Computed values

| compound | symmetry | system | theory | calculated band gap [eV] |
|---|---|---|---|---|
| Pt2NiAgCo8 | P2/m | uniaxial strain ε = -2% along [010] | r2SCAN | 0.0 |
| ScZrBi | I4/mmm | - | revTPSS | 0.0 |
| CaPdNi | Imma | - | HISS | 0.0 |
| Fe7Al | I4/mmm | +1.2% biaxial strain in the (001) plane | PBEsol | 0.0 |